Calculated properties

Q: What does rev-vdW-DF2 give for Ir(CH2CHCH2)(CH2CHCH) on Ir(111)?
A: The shortest Ir-Ir bond length at the adsorbate/surface interface is 2.43 Å, the smallest bond length between C of the adsorbate and Ir of the surface is 2.12 Å, the d_max(Ir-C) within the adsorbate is 2.17 Å and the maximum C–C bond distance in the adsorbate is 1.48 Å.